Q: What does r2SCAN+rVV10 give for dysprosium diselenide (space group P4/nmm)?
A: The bulk modulus B_0 is 87 GPa.